Calculated properties

Q: What does DFT (PBE) give for Si5CGe4 (100) in #44 (slab thickness = 3.7 Å) (remark: doubtful: it includes the strain energy of another functional's geometry)?
A: The surface energy is 0.80 J/m2.

Q: What does DFT (PBE) give for BiSbSeTe2 (010) in #8 (slab thickness = 6.4 Å)?
A: The surface energy is 0.28 J/m2.

Q: What does DFT-LDA give for wurtzite zinc oxide (11-20) (slab thickness = 4.9 Å) (remark: doubtful: it includes the strain energy of another functional's geometry)?
A: The surface energy is 1.19 J/m2.

Task: estimate the PET-OMat-S (machine-learned potential) result for TiTa2Ru3 (101) in #123 (slab thickness = 5.8 Å).
Answer: surface energy 2.53 J/m2

Task: estimate the DFT (PBEsol) result for VNbS4 (010) in #65 (slab thickness = 8.3 Å).
Answer: surface energy 0.38 J/m2

Task: estimate the DFT (PBE) result for the (11-20) surface of ZrMoN2 in P-6m2 (8.9 Å film) (remark: doubtful: it includes the strain energy of another functional's geometry).
Answer: surface energy 2.00 J/m2

Q: What does LAK give for Al3NPAs (11-20) in #156 (slab thickness = 7.3 Å) (remark: doubtful: it includes the strain energy of another functional's geometry)?
A: The surface energy is 0.37 J/m2.

Task: estimate the r2SCAN+SOC result for Ti3WCN (010) in #44 (slab thickness = 4.3 Å) (remark: doubtful: it includes the strain energy of another functional's geometry).
Answer: surface energy 2.02 J/m2

Task: estimate the DFT-LDA result for Ge2SiC (11-20) in #156 (slab thickness = 7.1 Å).
Answer: surface energy 0.89 J/m2

Task: estimate the DFT (PBEsol) result for the (100) surface plane of ThOSe (thorium oxyselenide) in #129 (slab thickness = 6.0 Å).
Answer: surface energy 1.22 J/m2

Task: estimate the RPBE result for D022 tantalum trialuminide (100) (slab thickness = 3.9 Å) (remark: doubtful: it includes the strain energy of another functional's geometry).
Answer: surface energy 1.93 J/m2

Q: What does DFT (PBE) give for ordered Zr0.5Ti0.5Si (100) in #31 (slab thickness = 5.6 Å)?
A: The surface energy is 1.81 J/m2.

Q: What does WC give for rock salt titanium nitride (110) (slab thickness = 7.5 Å) (remark: doubtful: it includes the strain energy of another functional's geometry)?
A: The surface energy is 3.10 J/m2.

Q: What does DFT (PBE) give for the (0001) surface of GdH3O3 in P63/m (5.4 Å film)?
A: The surface energy is 0.60 J/m2.

Q: What does PET-OMat-S (machine-learned potential) give for NiCuSe2S2 (110) in #10 (slab thickness = 8.7 Å)?
A: The surface energy is 0.18 J/m2.

Q: What does RPBE give for ScTaRuFe (110) in #99 (slab thickness = 8.7 Å) (remark: doubtful: it includes the strain energy of another functional's geometry)?
A: The surface energy is 2.15 J/m2.